r2SCAN predicts that hexagonal UIrSn (P-62m, no. 189) has a magnetization M of 0.7 μB per atom.
rev-vdW-DF2 gives Rb4KF5 (I4/m) a me* of 0.47 m₀.